{"compound": "CsMgAuSe2", "space_group": "P2/c", "method": "PBEsol", "remark": "doubtful: it relaxed to a cell whose proportions differ from the given one's by over 8%", "incompressibility [GPa]": 22}
{"compound": "In2Ga2N3As", "space_group": "Pmm2", "method": "PBEsol", "incompressibility [GPa]": 120}
{"compound": "Mg2Sc6O", "space_group": "Fm-3m", "method": "PBEsol", "incompressibility [GPa]": 66}
{"compound": "MgAl2B6", "space_group": "R-3m", "method": "PBEsol", "incompressibility [GPa]": 182}
{"compound": "YIrZn", "space_group": "Cmcm", "method": "PBEsol", "incompressibility [GPa]": 130}
{"compound": "TiVC2", "space_group": "R3m", "method": "PBEsol", "incompressibility [GPa]": 284}
{"compound": "CdRuPdIn", "space_group": "F-43m", "method": "PBEsol", "incompressibility [GPa]": 161}
{"compound": "Cd4SO3", "space_group": "Cm", "method": "PBEsol", "remark": "doubtful", "incompressibility [GPa]": 47}
{"compound": "BaMg3C4N8", "space_group": "R-3m", "method": "PET-OMAD-S (machine-learned potential)", "incompressibility [GPa]": 78}
{"compound": "Ru2Ni", "space_group": "I4/mmm", "method": "PBEsol", "incompressibility [GPa]": 288}
{"compound": "SnGeSb2Te5", "space_group": "R3m", "method": "r2SCAN+rVV10", "incompressibility [GPa]": 32}
{"compound": "Ti2VAlC2", "space_group": "P63mc", "method": "PET-OMat-S (machine-learned potential)", "incompressibility [GPa]": 163}
{"compound": "K3BO3", "space_group": "P63/m", "method": "PBEsol", "incompressibility [GPa]": 20}
{"compound": "InAl3N3P", "space_group": "Pm", "method": "PBEsol", "incompressibility [GPa]": 141}
{"compound": "B7N4As3", "space_group": "I-4m2", "method": "PBEsol", "incompressibility [GPa]": 230}
{"compound": "MoSiGe", "space_group": "P3212", "method": "PBEsol", "incompressibility [GPa]": 200}
{"compound": "PdAuIn2", "space_group": "P4/mmm", "method": "PBEsol", "incompressibility [GPa]": 115}
{"compound": "Sc2Co2MnFeGe4", "space_group": "C222", "method": "MACE-MPA-0 (machine-learned potential)", "remark": "not the ground state", "incompressibility [GPa]": 117}
{"compound": "BaSiF6", "space_group": "Fm-3m", "method": "PET-MAD-S 1.6 (machine-learned potential)", "incompressibility [GPa]": 53}
{"compound": "FeCo4Ni", "space_group": "P3m1", "method": "EAM (force field)", "incompressibility [GPa]": 173}
{"compound": "LiZnN", "space_group": "F-43m", "method": "PET-OMAD-S (machine-learned potential)", "incompressibility [GPa]": 123}
{"compound": "ZnIn2SnSb4", "space_group": "I-42m", "method": "PBEsol", "incompressibility [GPa]": 45}
{"compound": "Fr2NbOF5", "space_group": "I4mm", "method": "PET-MAD-S 1.6 (machine-learned potential)", "incompressibility [GPa]": 10}
{"compound": "Cd4HgS4Te", "space_group": "I-4m2", "method": "Stillinger-Weber (force field)", "incompressibility [GPa]": 58}